Task: estimate the r2SCAN result for MgNiSi (010) (No. 62) (4.0 Å film).
Answer: average nearest-neighbour interatomic distance 2.306 Å, geometric slab thickness excluding atomic radii 2.106 Å and shortest interatomic distance d_min 2.168 Å

Q: What does HSE06 give for Lu2O3 (0001) (No. 167) (4.9 Å film)?
A: The average nearest-neighbour interatomic distance is 2.060 Å, the geometric slab thickness excluding atomic radii is 3.683 Å and the shortest interatomic distance d_min is 2.020 Å.

Q: What does r2SCAN give for the (110) surface of Y3Au2Zn (P4/mmm) (5.0 Å film)?
A: The average nearest-neighbour interatomic distance is 2.914 Å, the geometric slab thickness excluding atomic radii is 2.670 Å and the shortest interatomic distance d_min is 2.889 Å.

Q: What does r2SCAN give for FeN2 (010) (No. 58) (9.1 Å film)?
A: The average nearest-neighbour interatomic distance is 1.464 Å, the geometric slab thickness excluding atomic radii is 7.560 Å and the shortest interatomic distance d_min is 1.236 Å.

Task: estimate the r2SCAN result for VCrMnSi (110) (No. 216) (6.0 Å film) (remark: doubtful).
Answer: average nearest-neighbour interatomic distance 2.469 Å, geometric slab thickness excluding atomic radii 4.242 Å and shortest interatomic distance d_min 2.459 Å

Q: What does r2SCAN give for Ta2MoN3 (10-10) (No. 189) (13.4 Å film)?
A: The average nearest-neighbour interatomic distance is 2.031 Å, the geometric slab thickness excluding atomic radii is 12.39 Å and the shortest interatomic distance d_min is 1.957 Å.

Q: What does PBEsol give for a (110)-oriented film of Hf3MoRu2 (about 11 Å thick, with Fe for the outermost Ru)?
A: The average nearest-neighbour interatomic distance is 2.703 Å, the vertical distance between the top and bottom atoms is 9.043 Å and the nearest-neighbour separation between a substitutional atom and the host film is 2.597 Å.

Q: What does r2SCAN give for Ta2VO6 (11-20) (No. 162) (7.7 Å film)?
A: The average nearest-neighbour interatomic distance is 1.941 Å, the geometric slab thickness excluding atomic radii is 7.136 Å and the shortest interatomic distance d_min is 1.858 Å.

Task: estimate the PBEsol result for Zr3Fe2Au (101) (No. 123) (5.9 Å film).
Answer: average nearest-neighbour interatomic distance 2.548 Å, geometric slab thickness excluding atomic radii 4.407 Å and shortest interatomic distance d_min 2.415 Å

Q: What does r2SCAN give for the (110) surface of Y5InAl4 (P4/mmm) (10.1 Å film)?
A: The average nearest-neighbour interatomic distance is 3.113 Å, the geometric slab thickness excluding atomic radii is 8.174 Å and the shortest interatomic distance d_min is 3.067 Å.

Task: estimate the r2SCAN result for Ti2NAs (11-20) (No. 160) (7.8 Å film).
Answer: average nearest-neighbour interatomic distance 2.131 Å, geometric slab thickness excluding atomic radii 7.387 Å and shortest interatomic distance d_min 1.937 Å

Task: estimate the PBEsol result for a (110) film of Ti3Fe2Pd (about 8 Å thick (on the ordered crystal's own axes), with Ru for the outermost Fe).
Answer: average nearest-neighbour interatomic distance 2.535 Å, vertical distance between the top and bottom atoms 6.430 Å and nearest-neighbour separation between a substitutional atom and the host film 2.466 Å

Task: estimate the r2SCAN result for Heusler HfNi2Ga (110) (8.5 Å film).
Answer: average nearest-neighbour interatomic distance 2.524 Å, geometric slab thickness excluding atomic radii 6.636 Å and shortest interatomic distance d_min 2.501 Å

Q: What does PBEsol give for the (010) surface of NdO2 (C2/m) (4.0 Å film)?
A: The average nearest-neighbour interatomic distance is 1.926 Å, the geometric slab thickness excluding atomic radii is 1.992 Å and the shortest interatomic distance d_min is 1.470 Å.

Task: estimate the r2SCAN result for PdAs2O6 (11-20) (No. 162) (9.8 Å film).
Answer: average nearest-neighbour interatomic distance 1.822 Å, geometric slab thickness excluding atomic radii 9.081 Å and shortest interatomic distance d_min 1.696 Å

Task: estimate the r2SCAN result for Ti2MoAu (110) (No. 123) (6.8 Å film).
Answer: average nearest-neighbour interatomic distance 2.664 Å, geometric slab thickness excluding atomic radii 4.437 Å and shortest interatomic distance d_min 2.604 Å

Q: What does r2SCAN give for CaAg2GeS4 (100) (No. 23) (10.2 Å film)?
A: The average nearest-neighbour interatomic distance is 2.389 Å, the geometric slab thickness excluding atomic radii is 9.497 Å and the shortest interatomic distance d_min is 2.220 Å.

Q: What does r2SCAN give for Zr4PtGa (101) (No. 124) (4.2 Å film)?
A: The average nearest-neighbour interatomic distance is 2.721 Å, the geometric slab thickness excluding atomic radii is 2.695 Å and the shortest interatomic distance d_min is 2.586 Å.

Task: estimate the r2SCAN result for the (101) surface of LaPd4Sn2 (I4/mcm) (8.8 Å film).
Answer: average nearest-neighbour interatomic distance 2.691 Å, geometric slab thickness excluding atomic radii 8.130 Å and shortest interatomic distance d_min 2.609 Å

Task: estimate the r²SCAN+rVV10 result for a free-standing 2D crystal of 2H-CdI2 (2 layers).
Answer: average nearest-neighbour interatomic distance 3.001 Å, vertical distance between the top and bottom atoms 10.40 Å and avg. interlayer spacing 6.948 Å

Task: estimate the HSE06 result for Sc2Se3 (010) (No. 70) (8.0 Å film).
Answer: average nearest-neighbour interatomic distance 2.626 Å, geometric slab thickness excluding atomic radii 6.284 Å and shortest interatomic distance d_min 2.592 Å

Q: What does PBEsol give for TaCo2Ni (0001) (No. 166) (12.3 Å film)?
A: The average nearest-neighbour interatomic distance is 2.483 Å, the geometric slab thickness excluding atomic radii is 10.28 Å and the shortest interatomic distance d_min is 2.420 Å.

Task: estimate the r2SCAN result for Rh2AgSn4 (10-11) (No. 166) (3.6 Å film).
Answer: average nearest-neighbour interatomic distance 2.592 Å, geometric slab thickness excluding atomic radii 1.890 Å and shortest interatomic distance d_min 2.542 Å

Q: What does PBEsol give for SrCaAuAg (110) (No. 216) (7.9 Å film)?
A: The average nearest-neighbour interatomic distance is 3.091 Å, the geometric slab thickness excluding atomic radii is 5.515 Å and the shortest interatomic distance d_min is 2.994 Å.

Task: estimate the PBEsol result for a (110)-oriented film of HfPtNiIn (about 9 Å thick, with Sn for the outermost In).
Answer: average nearest-neighbour interatomic distance 2.656 Å, vertical distance between the top and bottom atoms 7.325 Å and nearest-neighbour separation between a substitutional atom and the host film 2.788 Å

Q: What does r2SCAN give for In2TeMoO8 (100) (No. 65) (10.1 Å film)?
A: The average nearest-neighbour interatomic distance is 1.928 Å, the geometric slab thickness excluding atomic radii is 9.555 Å and the shortest interatomic distance d_min is 1.776 Å.

Q: What does r2SCAN give for K2PdS2 (100) (No. 71) (7.2 Å film)?
A: The average nearest-neighbour interatomic distance is 2.595 Å, the geometric slab thickness excluding atomic radii is 5.972 Å and the shortest interatomic distance d_min is 2.118 Å.

Q: What does r2SCAN give for VRh2Ga (100) (No. 139) (7.8 Å film)?
A: The average nearest-neighbour interatomic distance is 2.550 Å, the geometric slab thickness excluding atomic radii is 6.335 Å and the shortest interatomic distance d_min is 2.471 Å.

Task: estimate the PBEsol result for a (100)-oriented film of IrSn4 (about 13 Å thick, with Ga for the outermost Sn).
Answer: average nearest-neighbour interatomic distance 2.617 Å, vertical distance between the top and bottom atoms 11.55 Å and nearest-neighbour separation between a substitutional atom and the host film 2.404 Å

Task: estimate the r²SCAN+D3(BJ) result for a free-standing 2D crystal of ThSe2Cl2 (No. 12) (2 layers).
Answer: average nearest-neighbour interatomic distance 2.615 Å, vertical distance between the top and bottom atoms 10.87 Å and avg. interlayer spacing 6.403 Å

Q: What does r2SCAN give for RhPd8 (110) (No. 139) (11.6 Å film)?
A: The average nearest-neighbour interatomic distance is 2.722 Å, the geometric slab thickness excluding atomic radii is 9.644 Å and the shortest interatomic distance d_min is 2.706 Å.

Task: estimate the r2SCAN result for the (100) surface of LaNiBN (P4/nmm) (3.7 Å film).
Answer: average nearest-neighbour interatomic distance 1.826 Å, geometric slab thickness excluding atomic radii 1.877 Å and shortest interatomic distance d_min 1.427 Å